First-principles data

Formula; Symmetry; Case; Theory; Remark; Result
rutile TiO2 supercell (8 formula units) with 1 Al substituting for Ti and 1 F for O; -; lowest-energy configuration found, (110) film under -2% biaxial strain, space group Cm, ideal rutile axes with a ≤ b; LDA; "not checked against measurements; the cell is polar, so this may be a frozen ferroelectric's response; undoped rutile TiO2 comes out much too soft; includes local shifts around the defects"; ionic polarisation using formal charges 11.5 μC/cm2
combined attack of HF and H3O⁺ on a Si(OSiH3)2(OH)-OSiH3 cluster representing SiO2 with Si–O bond rupture in aqueous medium; -; 1 M pre-complexed etchant, +3 explicit H2O, associative route; ωB97M-V/SMD//B3LYP-D4; this method missed its lab check; electronic energy change from the isolated reactants to the product complex -60.3 kJ/mol
wurtzite aluminium nitride; -; Al self-interstitial (Al_i), charge 0, spin 1/2, about Cs symmetry, nucleus: N with 5 Al at 1.85 to 2.11 Å, 3.26 Å from the atom with the most spin; DD-PBE0 on HSE06 geometries; -; "isotropic ¹⁴N hfcc 29.6 MHz; nitrogen-14 anisotropic hyperfine parameter (A∥ − a)/2 2.80 MHz; quadrupolar coupling constant CQ for nitrogen-14 -1.86 MHz; spin density integrated over the atom's Voronoi cell 0.067 electrons"
[In(C2H3N3)2(H2O)4]³⁺ in aqueous solution; -; "octahedral, singlet, ligand bound by 2 ring N, protonated at ring N ×2; ligand, in any protonation state: 1,2,4-triazole"; ωB97M-V/SMD//B3LYP-D4 with 12 explicit outer waters; -; total IAO charge of the explicit outer hydration shell 0.64 e
anatase-structured TiO2; -; (001) film clamped to the lattice of SrRuO3, space group P41212, the ideal anatase cell's axes a ≤ b, single domain at 0 K and fixed strain; r²SCAN+rVV10 with PBEsol's Born charges and ε∞; this method missed its lab check; "mean zero-frequency dielectric permittivity ε(0) 61.9; static dielectric constant εs normal to the film plane 51.9; a-axis static dielectric constant 66.8; total (electronic + ionic) dielectric constant along b 66.8; static permittivity parallel to the c axis 51.9"
single Cu atom adsorbed at a close-packed step of Rh(100); -; -; transition-state theory on RPBE with PBEsol's prefactor; the same calculation in r2SCAN+rVV10 missed its lab check on barriers; "per-path rate constant for adatom hopping on the terrace at 25 °C 1800 s⁻¹; per-path rate constant for adatom hopping on the terrace at 100 °C 130000 s⁻¹; per-path rate constant for adatom hopping on the terrace at 250 °C 1.8e+07 s⁻¹; per-path rate constant for adatom hopping on the terrace at 400 °C 2.7e+08 s⁻¹"
Hdmap adsorbed on Al-terminated θ-CuAl2(001); -; Hdmap: 1-dimethylamino-2-propanol; detailed balance with unit sticking on optB88-vdW//rev-vdW-DF2; the same calculation in rev-vdW-DF2 missed its lab check on binding energies; "lg(k_des/s⁻¹) at T = 200 °C 5.1; lg(k_des/s⁻¹) at T = 300 °C 7.4; lg(k_des/s⁻¹) at T = 400 °C 9.1"
rhombohedral Lu2Zn17; R-3m, no. 166; r²SCAN geometry; r²SCAN+SOC + Boltzmann transport with a constant relaxation time; "the same calculation in r2SCAN missed its lab check on Hall coefficients for a constant mean free path; the mean Hall coefficient's sign depends on the scattering that is assumed"; "ordinary low-field Hall coefficient RH for B ∥ a at 295 K (negative for electrons) -0.841 ×10⁻¹⁰ m³/C; ordinary weak-field Hall coefficient at 295 K with the field along the c axis (negative for electron-like carriers) 0.376 ×10⁻¹⁰ m³/C; ordinary RH at 295 K (low-field limit, directional average, negative if electron-like) -0.436 ×10⁻¹⁰ m³/C"
monoclinic (P21/c) HfO2 with N on 1.56% of the anion sites and F on 1.56% of the anion sites; -; supercell of Hf32O62NF, σij = 0 for all components; LDA; -; "⟨ε^S⟩, static relative permittivity 17.3; lowest principal static κ at fixed strain 14.3; second-largest principal static permittivity at constant strain 18.0; largest principal static dielectric constant at fixed strain 19.6"
reaction Ru(CH2CHCHCH2)(CO)3(g) + 2 H2(g) → Ru(s) + 3/2 C2H4(g) + 3 CO(g) + CH4(g); -; -; optB88-vdW//rev-vdW-DF2; this method missed its lab check, putting depositions too far uphill; "ΔEel for the reaction 1.45 eV; ΔrG at 200 °C, pi = 1 bar for every gas -0.41 eV; ΔrG at 300 °C, pi = 1 bar for every gas -0.82 eV; ΔrG at 400 °C, pi = 1 bar for every gas -1.21 eV"
coincidence interface of Al3Sc(111) with N-terminated WC-type TaN(0001); -; 1:4 lattice match, 0° rotation, strains of -1.6% and -1.6% in TaN; r²SCAN+rVV10; "not checked against measurements; an idealized interface"; work of cleaving inside the Al3Sc, leaving its interfacial layer attached 3.01 J m-2
gas-phase dissociative ionization e⁻ + Sb(OMe)3 → Sb(OMe)2⁺ + OCH3 + 2 e⁻; -; -; r²SCAN-D4//ωB97X-D3(BJ); not checked against measurements; thermodynamic energy threshold E_thr at 0 K 10.00 eV
CCHCH(C)O(ads) → CCHCHC(ads) + O(ads) on the Ir(211) surface; -; -; r²SCAN+rVV10//rev-vdW-DF2; not checked against measurements; energy of reaction with all species adsorbed separately -1.00 eV
wurtzite zinc(II) oxide; P63mc, no. 186; Mn dopant on a Zn site (MnZn), minimum-energy configuration at every charge state; r²SCAN; not checked against measurements; "defect relaxation volume for q = 0 2.7 Å³; rate of change of formation energy with (001) in-plane biaxial tensile strain at charge 0 -26 meV/%; ∂E_form/∂ε for [100] uniaxial loading with free lateral relaxation, tensile strain positive, charge 0 -7 meV/%"
gas-phase reaction Ru(C2H5)Cp(CO)2 + SiH3OH → Ru(OSiH3)Cp(CO)2 + C2H6; -; "second reactant: a molecular model of a lone silanol, in its smallest model; surface modeled: silica"; PBE0-D3(BJ)//ωB97X-D3(BJ); not checked against measurements; ΔH_rxn at 298 K -0.1 kJ/mol
interstitial-type H defect near the interface of an orthorhombic Hf0.5Zr0.5O2(100) layer on non-crystalline SiO2; -; host a-SiO2, depth from interface 2: 1.4 Å, bonded neighbors: 1 O at q = +1, 1 Hf and 1 Zr at q = -1; HSE06; "one site in one model; its depth differs with its charge; this method missed its lab check"; "CTL (+1/-1) relative to the o-Hf0.5Zr0.5O2 VBM 4.66 eV; transition level below conduction band of orthorhombic Hf0.5Zr0.5O2 (+1/-1) 0.90 eV; defect level (+1/-1) above EV of a-SiO2 5.15 eV; thermodynamic transition level (+1/-1), energy below the conduction band minimum of amorphous SiO2 2.32 eV"